Within transition-state theory on PBE0-D3(BJ), the gas-phase reaction Nb(NtBu)(OiPr)3 → Nb(NtBu)(OH)(OiPr)2 + propene (remark: not checked against measurements) is found to have a log10(k∞/s⁻¹) at 200 °C of -14.4, a log10(k∞/s⁻¹) at 300 °C of -9.4 and a log10(k∞/s⁻¹) at 400 °C of -5.9. Within transition-state theory on ωB97M-V//PBE0-D3(BJ), the gas-phase reaction In(NEt2)3 → InH(NEt2)2 + EtN=CHMe (remark: not checked against measurements) is found to have a log10(k∞/s⁻¹) at 200 °C of -3.4, a log10(k∞/s⁻¹) at 300 °C of -0.5 and a log10(k∞/s⁻¹) at 400 °C of 1.6. Within transition-state theory on CCSD(T)//PBE0-D3(BJ), the gas-phase reaction SbH2(NH2) → SbH + NH3 (remark: not checked against measurements; the products need a change of spin) is found to have a log10(k∞/s⁻¹) at 200 °C of -7.5, a log10(k∞/s⁻¹) at 300 °C of -3.9 and a log10(k∞/s⁻¹) at 400 °C of -1.3. the gas-phase reaction SbH2(vinyl) → SbH3 + C2H2 was studied in transition-state theory on ωB97M-V//PBE0-D3(BJ) (remark: not checked against measurements), where its log10(k∞/s⁻¹) at 200 °C equals -21.6, its log10(k∞/s⁻¹) at 300 °C equals -15.3 and its log10(k∞/s⁻¹) at 400 °C equals -10.9. the gas-phase reaction P(iBu)3 → PH(iBu)2 + Me2C=CH2 was studied in transition-state theory on r2SCAN-D4//PBE0-D3(BJ) (remark: not checked against measurements), where its log10(k∞/s⁻¹) at 200 °C equals -17.7, its log10(k∞/s⁻¹) at 300 °C equals -12.2 and its log10(k∞/s⁻¹) at 400 °C equals -8.3. Within transition-state theory on ωB97M(2)//PBE0-D3(BJ), the gas-phase reaction InH2(NEt2) → InH2(NHEt) + C2H4 (remark: not checked against measurements) is found to have a log10(k∞/s⁻¹) at 200 °C of -17.3, a log10(k∞/s⁻¹) at 300 °C of -11.9 and a log10(k∞/s⁻¹) at 400 °C of -8.1. the gas-phase reaction AsH2(vinyl) → AsH3 + C2H2 was studied in transition-state theory on ωB97M-V//PBE0-D3(BJ) (remark: not checked against measurements), where its log10(k∞/s⁻¹) at 200 °C equals -27.4, its log10(k∞/s⁻¹) at 300 °C equals -20.3 and its log10(k∞/s⁻¹) at 400 °C equals -15.3. Within transition-state theory on r2SCAN-D4//PBE0-D3(BJ), the gas-phase reaction ZnMe(NHtBu) → ZnMe(NH2) + Me2C=CH2 (remark: not checked against measurements) is found to have a log10(k∞/s⁻¹) at 200 °C of -15.2, a log10(k∞/s⁻¹) at 300 °C of -10.2 and a log10(k∞/s⁻¹) at 400 °C of -6.7. Within transition-state theory on ωB97M(2)//PBE0-D3(BJ), the gas-phase reaction In(OEt)3 → In(OH)(OEt)2 + C2H4 (remark: not checked against measurements) is found to have a log10(k∞/s⁻¹) at 200 °C of -14.5, a log10(k∞/s⁻¹) at 300 °C of -9.5 and a log10(k∞/s⁻¹) at 400 °C of -6.0. Within transition-state theory on PBE0-D3(BJ), the gas-phase reaction In(OtBu) → In(OH) + Me2C=CH2 (remark: not checked against measurements) is found to have a log10(k∞/s⁻¹) at 200 °C of -14.1, a log10(k∞/s⁻¹) at 300 °C of -9.2 and a log10(k∞/s⁻¹) at 400 °C of -5.7. the gas-phase reaction TiEtCl3 → TiHCl3 + C2H4 was studied in transition-state theory on r2SCAN-D4//PBE0-D3(BJ) (remark: not checked against measurements; the saddle lies below the separated products), where its log10(k∞/s⁻¹) at 200 °C equals -3.3, its log10(k∞/s⁻¹) at 300 °C equals -0.5 and its log10(k∞/s⁻¹) at 400 °C equals 1.5. Within transition-state theory on CCSD(T)//PBE0-D3(BJ), the gas-phase reaction SiMe3(NiPr2) → SiHMe3 + iPrN=CMe2 (remark: not checked against measurements) is found to have a log10(k∞/s⁻¹) at 200 °C of -23.3, a log10(k∞/s⁻¹) at 300 °C of -17.0 and a log10(k∞/s⁻¹) at 400 °C of -12.5. the gas-phase reaction SiMe3(NEt2) → SiHMe3 + EtN=CHMe was studied in transition-state theory on ωB97M-V//PBE0-D3(BJ) (remark: not checked against measurements), where its log10(k∞/s⁻¹) at 200 °C equals -24.4, its log10(k∞/s⁻¹) at 300 °C equals -17.9 and its log10(k∞/s⁻¹) at 400 °C equals -13.3. the gas-phase reaction Zr(NHMe)(NMe2)3 → ZrH(NMe2)3 + HN=CH2 was studied in transition-state theory on r2SCAN-D4//PBE0-D3(BJ) (remark: not checked against measurements; the saddle lies below the separated products), where its log10(k∞/s⁻¹) at 200 °C equals -7.3, its log10(k∞/s⁻¹) at 300 °C equals -3.8 and its log10(k∞/s⁻¹) at 400 °C equals -1.3. the gas-phase reaction La(NHMe)3 → LaH(NHMe)2 + HN=CH2 was studied in transition-state theory on CCSD(T)//PBE0-D3(BJ) (remark: not checked against measurements; the saddle lies below the separated products), where its log10(k∞/s⁻¹) at 200 °C equals -3.5, its log10(k∞/s⁻¹) at 300 °C equals 0.4 and its log10(k∞/s⁻¹) at 400 °C equals 3.1. the gas-phase reaction Ti(NHMe)(NMe2)3 → TiH(NMe2)3 + HN=CH2 was studied in transition-state theory on CCSD(T)//PBE0-D3(BJ) (remark: not checked against measurements), where its log10(k∞/s⁻¹) at 200 °C equals -9.9, its log10(k∞/s⁻¹) at 300 °C equals -5.9 and its log10(k∞/s⁻¹) at 400 °C equals -3.1. Within transition-state theory on CCSD(T)//PBE0-D3(BJ), the gas-phase reaction AlMe2(NHiPr) → AlMe2(NH2) + propene (remark: not checked against measurements) is found to have a log10(k∞/s⁻¹) at 200 °C of -21.0, a log10(k∞/s⁻¹) at 300 °C of -15.0 and a log10(k∞/s⁻¹) at 400 °C of -10.8. Within transition-state theory on ωB97M-V//PBE0-D3(BJ), the gas-phase reaction InCl2(NHiPr) → InCl2(NH2) + propene (remark: not checked against measurements; unsure, as CCSD(T) disagrees; spin-contaminated) is found to have a log10(k∞/s⁻¹) at 200 °C of -19.1, a log10(k∞/s⁻¹) at 300 °C of -13.4 and a log10(k∞/s⁻¹) at 400 °C of -9.4. the gas-phase reaction SiH3(nBu) → SiH4 + C4H8 (C4H8: 1-butene) was studied in transition-state theory on CCSD(T)//PBE0-D3(BJ) (remark: not checked against measurements), where its log10(k∞/s⁻¹) at 200 °C equals -22.4, its log10(k∞/s⁻¹) at 300 °C equals -16.2 and its log10(k∞/s⁻¹) at 400 °C equals -11.9. Within transition-state theory on ωB97M-V//PBE0-D3(BJ), the gas-phase reaction Zn(nPr)Cl → ZnHCl + propene (remark: not checked against measurements) is found to have a log10(k∞/s⁻¹) at 200 °C of -10.0, a log10(k∞/s⁻¹) at 300 °C of -6.0 and a log10(k∞/s⁻¹) at 400 °C of -3.1. the gas-phase reaction W(OEt)5 → WH(OEt)4 + MeCHO was studied in transition-state theory on ωB97M(2)//PBE0-D3(BJ) (remark: not checked against measurements; the saddle lies below the separated products), where its log10(k∞/s⁻¹) at 200 °C equals -5.4, its log10(k∞/s⁻¹) at 300 °C equals -2.1 and its log10(k∞/s⁻¹) at 400 °C equals 0.2. the gas-phase reaction ZnEtCl → ZnHCl + C2H4 was studied in transition-state theory on CCSD(T)//PBE0-D3(BJ) (remark: not checked against measurements), where its log10(k∞/s⁻¹) at 200 °C equals -11.3, its log10(k∞/s⁻¹) at 300 °C equals -7.0 and its log10(k∞/s⁻¹) at 400 °C equals -4.0. the gas-phase reaction SbH2(OiPr) → SbH3 + Me2CO was studied in transition-state theory on r2SCAN-D4//PBE0-D3(BJ) (remark: not checked against measurements), where its log10(k∞/s⁻¹) at 200 °C equals -9.4, its log10(k∞/s⁻¹) at 300 °C equals -5.4 and its log10(k∞/s⁻¹) at 400 °C equals -2.6. Within transition-state theory on PBE0-D3(BJ), the gas-phase reaction SiEt4 → SiHEt3 + C2H4 (remark: not checked against measurements) is found to have a log10(k∞/s⁻¹) at 200 °C of -25.7, a log10(k∞/s⁻¹) at 300 °C of -18.7 and a log10(k∞/s⁻¹) at 400 °C of -13.9.